Calculations on the prereaction complex for gas-phase formation of In(OH)3 and CH4 from In(CH3)(OH)2 and H2O by protonolysis (singlet state) with ωB97X-D3(BJ) yield an In–C distance (bond broken in the reaction) of 2.12 Å, a bond order (Mayer) of the In–C bond broken on going from reactants to products of 1.09, a H–O distance (bond broken in the reaction) of 0.98 Å, a bond order (Mayer) of the H–O bond broken on going from reactants to products of 0.92, an In–O separation for the bond created by the reaction of 2.35 Å and a Mayer bond index of the In-O bond that the reaction creates of 0.37.
With ωB97X-D3(BJ), we obtain for the gas-phase protolysis InCp + CH3OH → In(CH3O) + CpH a first reactant's reacting In–C bond length of 2.59 Å, a Mayer's bond order for the reacting indium-carbon bond in the first-listed reactant of 1.35, an atomic charge of In in the first reactant from Hirshfeld population analysis of 0.23 e, a reacting H-O bond distance in reactant 2 of 0.96 Å and a Mayer bond order of the reacting H-O bond in the second reactant of 0.98.